PbPt₂Sc [Fm3̄m, #225] by DFT (r2SCAN) -> minimum optical phonon frequency ω_min at the Γ point (imaginary modes negative) 45.54 1/cm